Computed values

W (Pm-3n), Ni interstitial (Niᵢ) by PBEsol on r²SCAN geometries (remark: not checked against measurements) => dissolution energy of Ni, referenced to bulk Ni 4.68 eV
bare (110) face of GaAs, C atom (bonded to H, O and 2 C) of intact adsorbed AlMe2(OiPr), θ = 0.74 nm⁻² by r²SCAN ΔSCF on r²SCAN+rVV10 geometries (remark: its lab check passed, but had no case like this) => C 1s binding energy (referenced to the vacuum level of the adsorbate-free surface, calibrated to one measured line) 291.25 eV
a-InZnO (In:Zn = 2:1), Zn atom (bonded to 5 O; 3.06 Å from the defect) at interstitial H (charge -1; as a hydroxyl; nearest metals Zn at 2.5 Å, In at 2.5 Å, Zn at 2.5 Å, In at 2.9 Å and Zn at 3.1 Å) by DFT (r2SCAN) (remark: not checked against measurements; a learned potential made the glass; it may ionize in a larger cell; metals trap two of the electrons, and in HSE06 such forms are almost never as stable as charge +1; without the cell's charged background, about 0.2 eV higher per unit of positive charge; with the core hole its sign may differ) => Zn 1s binding energy shift in the initial-state approximation, relative to the Zn mean in the pristine film -0.26 eV, initial-state Zn 1s core-level binding energy shift relative to the same atom in the defect-free structure 0.23 eV
SiF* on Si-terminated HfSi(210) (cell axes b < c < a) by rev-vdW-DF2 (remark: some starts fell apart, so it may be short-lived) => net charge of the adsorbed species by Bader analysis -0.52 e, work function change upon adsorption at one adsorbate per 1.07 nm² 0.22 eV, highest harmonic vibrational frequency of the adsorbate 442 1/cm
Si-doped cubic BN (F-43m) with 6.25% of the B sites substituted (5.3×10²¹ cm⁻³), periodic dopants in charge state q = 0, undoped lattice parameters from r2SCAN, w/o SOC by LAK on r²SCAN geometries (remark: not checked against measurements) => band velocity at the Fermi surface normalized to the undoped band's (corrected for the dopant array's band folding) 1.04, unfolded-band spectral weight at kF 95 %, silicon admixture in the band at the Fermi energy 14 %, contribution of the replaced host atom to the band at the Fermi surface before doping 4.2 %
a-GaZnO (Ga:Zn = 2:1), O atom (bonded to 4 Ga; 2.79 Å from the defect) at an O vacancy holding one H (charge +1; as H on metal; the missing O was bonded to 2 Ga and 1 Zn; nearest metals Ga at 1.7 Å, Zn at 3.0 Å, Ga at 3.0 Å, Ga at 3.2 Å and Ga at 3.5 Å) by DFT (r2SCAN) (remark: such values missed their lab check; a learned potential made the glass; includes a lasting rearrangement of the glass) => NQCC C_Q for ¹⁷O 3.42 MHz, asymmetry parameter of the nuclear quadrupole interaction 0.30
an As vacancy near the interface of Al2O3 on As-terminated GaAs(001), 9.4 Å into the GaAs from interface 1, the upper As-terminated (001) face of GaAs against Al2O3, at a site bonded to 4 Ga by HISS (remark: one site in one model; shallow levels aren't counted; the defect moves or rebonds away from this site) => most stable defect charge state with the Fermi energy at the valence-band maximum of GaAs 3 e, stable charge state for the Fermi level at the GaAs conduction band minimum -3 e
Si vacancy with added 3 H near the interface of amorphous SiO₂ on amorphous InGaZnO₄, in the amorphous SiO₂, 1.8 Å away from interface 1 by HISS (remark: one site in one model; shallow levels aren't counted; includes a wider rearrangement of the stack) => preferred charge state for a Fermi level at the valence band top of amorphous InGaZnO₄ 3 e, q at EF = E_CBM of amorphous InGaZnO₄ -1 e
bare rutile TiO2(110), recoil ejection of Ti from the surface, kick along the outward normal to the Ti atom, which has 5 Ti-O bonds to the surface and lies 1.44 Å below the highest atom, 1.15 nm² cell at 0 K, one trajectory after a recoil of 27.24 eV by r²SCAN molecular dynamics => instantaneous Ek of Ti in the surface-normal direction at 5.21 fs 25.53 eV, instantaneous Ek of Ti in the surface-normal direction at 10.64 fs 22.76 eV, instantaneous Ek of Ti in the surface-normal direction at 15.49 fs 19.06 eV, instantaneous Ek of Ti in the surface-normal direction at 22.06 fs 14.06 eV, instantaneous Ek of Ti in the surface-normal direction at 28.35 fs 11.08 eV, instantaneous Ek of Ti in the surface-normal direction at 36.95 fs 8.14 eV
the aqueous cleavage of the Si-O bond of Si(CH3)(OH)2-OSiH3 (a cluster model of a low-k organosilicate) by acid hydrolysis with H3O⁺, 4 further explicit waters, etchant at 1 mol/L, associative path by r²SCAN-D4/SMD//B3LYP-D4 (remark: this method missed its lab check; the change with temperature is unreliable; probably too high, as the hydronium must stay beside the bond) => log₁₀(k_TST/s⁻¹) per bond (80 °C, [etchant] = 1 M) -0.4, log₁₀(k_TST/s⁻¹) per bond (160 °C, [etchant] = 1 M) 0.2
reaction N2H4* → 2 NH2* on Ru(10-15) precovered with 1.2 dmbd per nm², 1.69 nm² cell, dmbd: 2,3-dimethylbutadiene by rev-vdW-DF2 (remark: not checked against measurements) => ΔE of reaction with adsorbates at infinite separation -2.55 eV
gas-phase dissociative ionization e⁻ + Zr(NMe2)3(SMe) → Zr(NMe2)3 + SMe⁺ (rearranged) + 2 e⁻ by r²SCAN-D4//ωB97X-D3(BJ) (remark: not checked against measurements) => thermochemical threshold at 0 K 11.70 eV
the reaction IrCp(CO)2* + H* → Ir(CO)2* + CpH* on Ir(100) by optB88-vdW//rev-vdW-DF2 (remark: the same calculation in rev-vdW-DF2 missed its lab check; an adsorbate's ring lies on the surface, and has nearly left its metal; the path may rise further; only an estimate, as no saddle converged) => activation energy relative to the separately adsorbed reactants 1.14 eV
monoclinic ZrO₂, Co-for-Zr substitution (CoZr), charge -2, spin 3/2, about C1 symmetry, nucleus: O with 3 Zr at 2.11 to 2.21 Å and 1 Co at 2.23 Å, 2.23 Å from the atom with the most spin by hybrid DFT (HSE06) => principal component of A(¹⁷O) with the smallest absolute value -7.31 MHz, intermediate-magnitude principal value of the ¹⁷O hyperfine tensor -7.36 MHz, ¹⁷O HFC principal value Aii (greatest in magnitude) -13.2 MHz, core contribution to the ¹⁷O Fermi contact term 0.89 MHz
freestanding (211)-oriented antipolar Pbca Hf₀.₅Zr₀.₅O₂ thin film with a thickness of 5 cation layers, indices in the a, b, c = 10.0, 5.2, 5.1 Å setting, Hf/Zr alternating plane by plane, after adsorption of 4 H₂O per side per 90 Å² cell by r²SCAN on r²SCAN+rVV10 geometries (remark: not checked against measurements; sensitive to the arrangement of H) => abs(E_vac(top face) − E_vac(bottom face)) 0.44 eV
HfO₂ (Pca2₁), Ta–H complex (Ta_Hf–Hᵢ), ground-state structure at each charge state q by DD-r²SCAN (remark: not checked against measurements) => P_min (q = 0), lowest principal value of the elastic dipole tensor Pij (P > 0 for expansion) -4.4 eV, intermediate principal elastic dipole component, charge 0 (sign convention: positive = expansive) -1.2 eV, maximum eigenvalue of the elastic dipole tensor Pij for q = 0 (positive = expansive) 1.1 eV
reaction Ni(CH2CHCH2)(Cp)* → Ni(Cp)* + CH2CHCH2* on Ni/Si-terminated NiSi(010) (axes b < a < c) by harmonic transition-state theory on rev-vdW-DF2 (remark: this method missed its lab check on barriers) => log10(k1/s⁻¹), forward step, T = 200 °C 12.4, log10(k1/s⁻¹), forward step, T = 300 °C 12.5, log10(k1/s⁻¹), forward step, T = 400 °C 12.5, lg(k_rev/s⁻¹) at 300 °C, site-normalised, unit coverages -0.3, log10 of the fraction of gas-phase collisions with the surface that lead to reaction at 300 °C 0.0
α-cristobalite SiO2(101) with 4.9 F per nm², then modified (O replaced by 2 F: 0.6 per nm²), recoil ejection of Si from the surface, kick along the outward normal to the Si atom and not to its ligands, which has 2 Si-O and 2 Si-F bonds to the surface or its ligands and lies 1.00 Å below the highest atom, 1.63 nm² cell at 0 K by r²SCAN molecular dynamics (remark: not checked against measurements; it passes close to another atom; from the kinematics of one elastic head-on hit from behind, so not a sputtering threshold) => minimum He ion energy needed to transfer the threshold recoil energy 45.2 eV, minimum Ne ion energy needed to transfer the threshold recoil energy 20.3 eV, minimum Ar ion energy needed to transfer the threshold recoil energy 20.4 eV, minimum Kr ion energy needed to transfer the threshold recoil energy 26.3 eV, minimum Xe ion energy needed to transfer the threshold recoil energy 34.0 eV, threshold incident electron energy Eth for knock-on ejection 210 keV
Pb diffusion along the Σ5 (310)[001] symmetric tilt grain boundary in fcc Rh by RPBE (remark: the same calculation in r2SCAN missed its lab check; may depend on the cell's width) => activation energy in the easiest direction minus the bulk value -1.01 eV, activation energy in the easiest direction minus the bulk value, plus the segregation energy -2.04 eV
surface-hydroxylated α-Al₂O₃(0001) with bridge-bonded OH at an areal density of 15.3 nm⁻², band of the bend of OH bonded to two Al (mixed with the Al-O stretch of OH bonded to two Al; the 3rd highest in wavenumber of 4 such; 2 modes per cell) at the reacting site after the step O-H* + Hf(MeCp)2Me(OMe) → O-Hf(MeCp)2(OMe)* + CH4, supercell cross-section 1.4 nm² by rev-vdW-DF2 (remark: such values missed their lab check in r2SCAN+rVV10; the product may have lower forms; less sure, as it couples to atoms that were held) => intensity-weighted centroid of the harmonic frequencies 672 1/cm
a-GaZnO (Ga:Zn = 1:2), Zn atom (bonded to 4 O; 3.22 Å from the defect) at an O vacancy holding one H (charge +1; as H on metal; the missing O was bonded to 1 Ga and 3 Zn; nearest metals Zn at 1.8 Å, Zn at 1.9 Å, Zn at 2.8 Å, Ga at 3.0 Å and Zn at 3.2 Å) by DFT (r2SCAN) (remark: such values missed their lab check; a learned potential made the glass; includes a lasting rearrangement of the glass) => ⁶⁷Zn NMR quadrupolar coupling parameter C_Q -16.1 MHz, asymmetry parameter of the nuclear quadrupole interaction 0.46
cleavage of the Hf–O bond by aqueous F⁻ in the Hf(OH)₃-OHf(OH)₃ cluster model of HfO₂, 2 extra explicit H2O, [etchant] = 1 M, incoming ligand coordinates to the metal first by ωB97M-V/SMD//B3LYP-D4 (remark: this method missed its lab check; the change with temperature is unreliable; the metal has fewer neighbors than in many solids, so may react far more easily than its film; the metal may hold too few waters; ωB97M-V's barriers on metals are below measured ones; forms with a further bridge, which can be much lower, were left out) => free energy of activation ΔG_act (80 °C, max. rise from reactants or any prior minimum) 57.5 kJ/mol, log₁₀(k_TST/s⁻¹) per bond (80 °C, [etchant] = 1 M) 4.4
Ta (Im-3m), randomly distributed Cu_Ta substitutional defects, concentration of 6.0 per 100 host sites by r²SCAN on PBEsol geometries => approximate relative contribution of tantalum to the PDOS at EF 98 %, approximate relative contribution of copper to the PDOS at EF 2 %
gas-phase dissociation ZrPh(OMe)3⁻ → ZrPh(OMe)2 + OCH3⁻ by ωB97M-V//ωB97X-D3(BJ) (remark: not checked against measurements; the ion is at best metastable) => ΔE_diss(0 K) 3.44 eV
reaction Hf(MeCp)2(NH)* → Hf(MeCp)2* + NH* on Hf/N-terminated HfN(100) by r²SCAN+rVV10//rev-vdW-DF2 (remark: the same calculation in rev-vdW-DF2 missed its lab check; an adsorbate's ring lies on the surface, and has nearly left its metal; the barrier may be far too high, as the path may not begin at the reactant's lowest pose) => reaction barrier measured from the adsorbed reactant 2.28 eV
AlCp adsorbed on Al/Cu-terminated θ-CuAl2(101) by detailed balance with unit sticking on r²SCAN+rVV10//rev-vdW-DF2 (remark: the same calculation in rev-vdW-DF2 missed its lab check on binding energies) => log10 of the desorption rate constant in s⁻¹ at 200 °C -4.6, log10 of the desorption rate constant in s⁻¹ at 300 °C -1.1, log10 of the desorption rate constant in s⁻¹ at 400 °C 1.3
aqueous cleavage of the Si-O bond of Si(OH)-O at a corner of the prism Si6O9, on the edge between its two triangles, whose other corners bear H (a cluster model of SiO2) by water (helped by H3PO4), microsolvated by 3 extra waters, 1 mol/L etchant, associative route by ωB97M-V/SMD//B3LYP-D4 (remark: this method missed its lab check) => Eel(product complex) − Eel(separated reactants) -38.3 kJ/mol
gaseous AsO2H, name: hydridodioxoarsenic by binary-encounter-Bethe (BEB) theory on G0W0 levels//ωB97X-D3(BJ) (remark: not checked against measurements) => ⟨σ_ion v⟩ for Maxwellian electrons at kT_e = 2 eV 7.7e-17 m³/s, ⟨σ_ion v⟩ for Maxwellian electrons at kT_e = 3 eV 8.5e-16 m³/s, ⟨σ_ion v⟩ for Maxwellian electrons at kT_e = 5 eV 6.8e-15 m³/s, ⟨σ_ion v⟩ for Maxwellian electrons at kT_e = 10 eV 4e-14 m³/s
gaseous NCl2, name: nitrogen dichloride by binary-encounter-Bethe (BEB) theory on G0W0 levels//ωB97X-D3(BJ) (remark: this method missed its lab check) => total electron-impact ionization cross section at the peak 8.38 Å²
(2×1)-reconstructed Ge(100) surface with each dimer atom capped by one H, Al atom (in C4H10AlO; bonded to O and C, and to Ge of the surface) of the adsorbed product of the step Ge-H* + AlMe2(OiPr) → Ge-AlMe(OiPr)* + CH4, θ = 0.78 nm⁻² by r²SCAN ΔSCF on r²SCAN+rVV10 geometries (remark: not checked against measurements; the product may have lower forms) => EB(Al 2p3/2) − EB(Al 2p3/2 of gaseous AlMe2(OiPr), site bonded to O and 2 C) -1.31 eV, initial-state part of the Al 2p3/2 shift (relative to Al bonded to O and 2 C in gaseous AlMe2(OiPr)) 0.94 eV, screening contribution to the Al 2p3/2 CLS vs. Al bonded to O and 2 C in gas-phase Me2AlOiPr -2.25 eV
diamond (C), Be–H complex (Be_C–Hᵢ), charge 0, spin 1/2, about Cs symmetry, nucleus: C with 4 C at 1.53 to 1.56 Å, 2.41 Å from the atom with the most spin by r²SCAN on HSE06 geometries (remark: probably depends on the cell's size) => Voronoi atomic spin population ρ 0.031 electrons
reaction MoO2(acac)2* → MoO2(CH3C(O)CHC(CH2)O)(acac)* + H* on Mo(321) precovered with 5.4 CO per nm², 1.67 nm² cell, acac: acetylacetonate by RPBE//rev-vdW-DF2 (remark: the surface itself rearranges; the layer rearranges into a higher form than its reference, and a lower one may exist; the clean surface was searched harder than the layer; it binds differently on the clean surface) => ΔΔE_TS (covered − clean, each vs. gas phase) 3.04 eV